With r2SCAN, we obtain for the recoil ejection of S from the surface of monolayer of MoS2 (kick along the outward normal to the S atom, which has 3 S-Mo bonds to the surface and is outermost, 1.40 nm² cell at 0 K) a mean length of its S-Mo bonds to the surface (before the kick) of 2.40 Å, a q_Bader of the kicked S (before the kick) of -0.57 e and a pre-recoil average Bader net charge of the molybdenum atoms bonded to it of 1.13 e.